Calculated properties

PBEsol on r2SCAN+rVV10 geometries run on 180-degree domain wall lying in (010) in ferroelectric Pca21 Hf0.964Si0.036O2, tetragonal pattern flipped at the wall, polar layers unshifted, local structure as in the Pbca phase, one random solid-solution snapshot, N = 168 sites (remark: not checked against measurements) finished: mean DW motion barrier, flat wall, one step, O kept in its cation tetrahedron = 461 mJ/m²